Calculated properties

CaCdYZn (P4mm)
functional: LDA (VWN)
density of states N(E) averaged over approximately E_F ± 0.2 eV: 0.794 states/eV per atom
mean carrier speed at the Fermi energy: 3.775 10⁵ m/s

VHf2WC4 (Pmmm)
functional: PBEsol
density of states N(E) averaged over approximately E_F ± 0.2 eV: 0.413 states/eV per atom
modulus of rigidity (Hill average): 200.4 GPa
Young's modulus (Voigt–Reuss–Hill average): 488.3 GPa
ν (Hill average): 0.218
longitudinal sound velocity v_l (polycrystalline): 6.732 km s⁻¹
v_t (polycrystal): 4.042 km s⁻¹